DFT results

cubic vanadium rhodium antimonide (VRhSb) (space group F-43m, No. 216), (110)-oriented surface, 10.6 Å thick film by DFT (LDA) → density of states within about 0.2 eV of the Fermi energy 0.776 states/eV per atom, spin polarization near the Fermi level 75.09 %, largest atomic spin magnetic moment 2.001 Bohr magnetons
trigonal Ni-Cu-Al compound Ni3CuAl6 (space group P3m1, No. 156), Zn substitutional on Cu, 1 in every 4 substituted by MGGAC → density of states within about 0.4 eV of the Fermi energy 0.208 states/eV per atom
rhombohedral Ca-Mg-La compound Ca3Mg8La (space group R3m, No. 160), neutral antisite Mg on the La sublattice, 48 atoms per supercell by DFT (r2SCAN) → density of states within about 0.4 eV of the Fermi energy 0.662 states/eV per atom
orthorhombic Ba3SiO (space group Imma, No. 74), H substitutional on O, 1 in every 6 substituted by DFT (r2SCAN) → lattice parameter along the a axis 7.592 angstrom, lattice parameter b 10.82 angstrom, unit-cell edge length c 7.579 angstrom, average of the 6 shortest interatomic distances from the doping site 2.848 angstrom, change in average atomic volume 0.873 %